We ran r²SCAN+rVV10 on the reaction [C2H3O2]* + HfCp2Cl2 → Cl* + [C2H3O2]Hf(C5H5)2Cl (HfCp2Cl2 = dichlorobis(cyclopentadienyl)hafnium) at a full inhibitor layer of acetic acid (bound by AcOH + NH2* → C2H3O2* + NH3; 4.3 per nm²) on amorphous Si3N4, surface groups: 4.3 NH2/nm² + 4.3 NH/nm² (surface cell area 1.16 nm²) (remark: not checked against measurements; its edge-sharing tetrahedra may be unusually reactive; one patch of a glass that a learned potential made; the slab has a lower form) and found that its reaction energy from the separated reactants to the separated products is 1.45 eV.